gaseous NiOI (name: iodooxonickel) was studied in ωB97M-V without VV10//ωB97X-D3(BJ), where its dipole moment equals 0.45 D.
gaseous TaI was studied in PBE0-D3(BJ) (remark: spin-orbit coupling is treated only roughly; a ground state's spin is unsure), where its dipole moment equals 2.16 D, its orbital energy of the HOMO equals -5.54 eV, its theoretical HOMO/LUMO gap, ΔE_H-L equals 2.83 eV, its zero point energy equals 1.2 kJ mol⁻¹, its standard entropy S° at 298 K equals 276 J/(mol K) and its harmonic IR peak position of the most intense band equals 203 cm^-1.